Within GFN1-xTB (tight binding), In4PAs3 [I-42m] is found to have a polycrystalline longitudinal sound velocity of 3.795 km/s, a polycrystalline transverse sound velocity of 1.740 km/s and an elastic Debye temperature θ_D of 193.0 K.

Within rev-vdW-DF2, copper (Cu) [Fm3̄m] (remark: doubtful) is found to have a polycrystalline longitudinal sound velocity of 5.067 km/s, a polycrystalline transverse sound velocity of 2.471 km/s and an elastic Debye temperature θ_D of 365.9 K. Measurements on it find a longitudinal speed of sound of 5.01 km/s (approximate), a transverse speed of sound of 2325 m/s (fcc) and a Debye temperature of 345 K (approximate).